## Na2HBO2 [Cmcm]
DFT-r2SCAN results
nearest neighbours (H–B): 1.25 Å
nearest neighbours (B–O): 1.35 Å
nearest neighbours (Na–H): 2.19 Å

## NaCdSe [P-1]
DFT-HSE06 results
calculated least direct gap: 1.99 eV
calculated band gap with spin-orbit coupling: 1.69 eV